{"formula": "Zr15Mg4O34(1-10) slab", "sg": "No. 2", "xc": "r2SCAN", "surface energy [J m-2]": 1.17}
{"formula": "HfMgO2(10-13) slab", "sg": "No. 194", "xc": "PBEsol", "surface energy [J m-2]": 1.44}
{"formula": "BiLuSe2(01-18) slab", "sg": "No. 166", "xc": "r2SCAN+rVV10", "remark": "perhaps lowered by a distortion", "surface energy [J m-2]": 0.38}
{"formula": "TlNbI6", "sg": "R3", "case": "(02-21) surface", "xc": "r2SCAN+rVV10", "surface energy [J m-2]": 0.20}